Computed values

Mn$_{3}$Nb$_{2}$Si (space group R$\bar{3}$m) by HSE06 → density of states within about 0.2 eV of the Fermi level 0.430 states/eV per atom, spin polarisation near the Fermi level 12.51 %, largest spin moment on one atom 3.756 μB
Sr2GaO4 (space group I4/mmm), on the lattice of Sr2AlO4 by PBEsol (remark: doubtful: the average over energy may be far from the value at the Fermi level itself, and can even change the other way) → density of states within about 0.2 eV of the Fermi level 1.329 states/eV per atom
aluminum vanadate (AlVO$_{4}$) (space group C2/m) by evGW0@r2SCAN → computed smallest direct gap 4.899 eV
In$_{4}$NSbPAs (space group Cm) by HSE06 → volume 25 Å³ per atom